Simulation summary

reaction SiH3N(CH3)2* → N(CH3)2* + SiH3* on Ni-terminated δ-Ni2Si(100) (axes b < a < c) precovered with 5.7 Cl per nm², supercell area of 1.05 nm² by optB88-vdW//rev-vdW-DF2 (remark: the same calculation in rev-vdW-DF2 missed its lab check on clean surfaces' barriers; the layer rearranges into a higher form than its reference, and a lower one may exist; it may split as it lands) → energy barrier for the surface reaction from the adsorbed initial state 0.73 eV
the transition state of the gas-phase ligand exchange VCl4 + SiH2Cl2 → VHCl3 + SiHCl3, doublet path by ωB97X-D3(BJ) → breaking V–Cl bond length 2.33 Å, breaking-bond V-Cl MBO 0.70, breaking Si–H bond length 1.59 Å, breaking-bond Si-H MBO 0.48, length of the developing vanadium–hydrogen bond 1.73 Å, Mayer bond index for the forming V-H bond 0.45
GaN(0001) surface precovered with 3/4 ML OH and 1/4 ML H2O atop Ga, with 3.8 HCl per nm² then adsorbed, 1.05 nm² supercell by rev-vdW-DF2//r2SCAN+rVV10 (remark: a rebuilt layer, which a real surface needn't reach; the polar slab has an unscreened field; the starting surface has a lower form) → ΔE_vac vs. the unmodified surface (referenced to the potential deep in the slab) 0.29 eV
Si-O hydrolysis step in acidic wet etching of SiO2 (modeled by the Si(OH)2F-OSi(OH)3 cluster) with aqueous H3O⁺, associative attack at 1 molar etchant, with 2 more water molecules included explicitly by r2SCAN-D4/SMD//B3LYP-D4 (remark: this method missed its lab check; the change with temperature is unreliable; probably too high, as the hydronium must stay beside the bond) → base-10 logarithm of the per-bond Eyring rate in s⁻¹ at 80 °C and an etchant concentration of 1 mol L⁻¹ -0.3, base-10 logarithm of the per-bond Eyring rate in s⁻¹ at 160 °C and an etchant concentration of 1 mol L⁻¹ 0.2
gaseous NbF5(SMe2), name: (dimethyl sulfide)pentafluoroniobium by binary-encounter-Bethe (BEB) theory on Hartree-Fock orbitals with an ωB97M-V threshold (remark: not checked against measurements) → total ionisation cross section σ_ion for 100 eV electrons 15.7 Å², total ionisation cross section σ_ion for 200 eV electrons 13.8 Å², total ionisation cross section σ_ion for 500 eV electrons 8.81 Å², total ionisation cross section σ_ion for 1000 eV electrons 5.54 Å²
Hf1 O4 Si1 (I4_1/amd, tetragonal), Ti_Hf–V_Hf complex, charge -1, spin 1/2, about C1 symmetry, nucleus: Ti with 7 O at 1.81 to 2.15 Å, part of the defect, 4.0 Å from the atom with the most spin by r2SCAN on HSE06 geometries (remark: transition-metal guests' couplings missed their lab check; this charge is never the stable one; in a test radical the isotropic part was over 25% off the all-electron value) → isotropic hyperfine parameter a for ⁴⁷Ti 0.01 MHz, axial component of the ⁴⁷Ti hyperfine tensor, (A∥ − a_iso)/2 -0.06 MHz
Si, Pt_Si–Te_Si complex, total magnetization (μB): 0 for q = +2, 1 for q = +1 by HSE06 + one-dimensional multiphonon theory (remark: such values missed their lab check badly, and real capture can be far faster) → direct multiphonon hole capture cross-section at 300 K, charge state +1 3.3e-16 cm², direct multiphonon hole capture cross-section at 150 K, charge state +1 9.3e-17 cm², direct multiphonon hole capture cross-section at 450 K, charge state +1 5.3e-16 cm², hole capture coefficient C_p at 300 K by direct multiphonon capture, initial charge state +1 5.2e-09 cm³/s, E_a of the hole-capture cross-section σ_p(T) around 300 K (initial charge state q = +1) 0.04 eV
ZnSnO3 in non-crystalline form, reaction Zn-O + NH3 → Zn-NH2 + H-O of one molecule with one Zn-O bond, at a 2.09 Å Zn–O bond taken as representative, attacked Zn coordinated to 4 O, leaving O to 2 Sn and 1 Zn at angles of 95° and 140° to the bond, IS with the molecule adjacent by r2SCAN+rVV10 (remark: a learned potential made the glass; other bonds change too) → Bader charge on Zn at the site of attack 1.30 e, QTAIM charge of the leaving O atom -1.29 e, net Bader charge on the reacting molecule's N -1.35 e, q_Bader(transferred H) 0.48 e
antiparallel bilayer of H-WTe2 on HfS2 in AbC AcA stacking, bottom-up stacking notation, uppercase anions, strained into a commensurate 1×1 cell by LDA (remark: not checked against measurements; rough, as the gap is nearly or fully closed) → VBM relative to the vacuum level above -5.023 eV, vacuum-aligned CBM (top-side vacuum reference) -5.050 eV
bare TiN(100), N atom (in C10H24N3W; bonded to C and W) of the adsorbed product of the step W(NtBu)2(NMe2)2 → W(NtBu)2(NMe2)* + NMe2*, coverage 0.86 per nm² by r2SCAN on r2SCAN+rVV10 geometries (remark: the product may have lower forms) → initial-state Bader charge of N (no core hole) -1.25 e, Bader charge of N with the core hole (hole charge included) -1.18 e, adsorbate Bader electron gain in the core-hole state (overstates charge transfer) 0.85
F–H bond cleavage in adsorbed HF on Ir(100), leaving F* and H* by harmonic transition-state theory on RPBE//rev-vdW-DF2 → log₁₀ of the forward rate constant k_f (s⁻¹) at 200 °C 4.7, log₁₀ of the forward rate constant k_f (s⁻¹) at 300 °C 5.7, log₁₀ of the forward rate constant k_f (s⁻¹) at 400 °C 6.4, log10 of the site-normalized backward rate constant in s⁻¹ at unit coverages, 300 °C 6.5, log10 of the reaction probability per gas-surface collision at 300 °C -6.8
amorphous In-Zn-O with In:Zn = 2:1, In atom (neighbours O at 2.09, 2.12, 2.19, 2.21, 2.26 and 2.52 Å; nearest metal Zn at 3.13 Å; 6.17 Å from the defect) at an O vacancy holding one H (charge 0; as H on metal; the missing O was bonded to 2 In and 2 Zn; nearest metals Zn at 1.8 Å, Zn at 2.1 Å, In at 2.5 Å, In at 2.8 Å and In at 3.1 Å) by HSE06 on r2SCAN geometries (remark: not checked against measurements; a learned potential made the glass; it may ionize in a larger cell; this method's Ga and In couplings were 30 to 70% too small in two measured radicals; the isotropic part lacks core polarization; this form is never the stable one in HSE06) → ¹¹⁵In isotropic hyperfine coupling constant 65.2 MHz, weakest principal hyperfine coupling to the indium-115 nucleus 63.8 MHz, A_mid(¹¹⁵In) (hyperfine principal value of intermediate magnitude) 64.0 MHz, ¹¹⁵In hyperfine coupling tensor principal component (largest in magnitude) 67.8 MHz